Calculated properties

When a single Cu adatom at a B-type step on Cu(111) with 50% Ag in the edge row, at every other site is calculated with RPBE (remark: the same calculation in r2SCAN+rVV10 missed its lab check on metal adatoms; the adatom is metastable, as it's lower once it enters or rearranges the surface; the added element's arrangement is assumed), the adsorption energy at the base of the step, with respect to an isolated atom (negative means binding) is -2.761 eV.

We ran r2SCAN+rVV10 on a single Ru adatom at a B step (with a triangular microfacet), with Sb in every third site of its edge, of Ru(0001) (remark: this method missed its lab check on metal adatoms; the adatom is metastable, as it's lower once it enters or rearranges the surface; the program warned about an electronic state; functionals disagree on its spin; the slab's magnetism may be an artefact; the added element's arrangement is assumed) and found that its adsorption energy at the base of the step, with respect to an isolated atom (negative means binding) is -5.798 eV.